DFT results

1. Mn3Co3Sn2 (Amm2): GGA-PBE a-axis lattice constant 4.325 Å, b-axis length 5.535 Å, c-axis lattice parameter 9.248 Å, calculated density 8.686 g/cc, average distance from each atom to its closest neighbor 2.528 Å, min. Co–1NN distance 2.451 Å
2. ordered Sn0.5Ge0.5Se0.5S1.5 (P1), uniaxially strained by -0.5% along [001]: GGA-PBE calculated minimum direct band gap 1.803 eV
3. ordered Ba0.5Sr0.5HfO3 (P4/mmm), (110)-plane biaxial strain: +1.6%: MS2 (remark: doubtful) orientationally averaged effective hole mass (harmonic average) 1.221 m_e
4. VSiC2 (P63mc), on the lattice of WSiC2: GGA-PBEsol average distance from each atom to its closest neighbor 1.920 Å, mean distance d_avg of the 4 nearest atoms from the V site 2.001 Å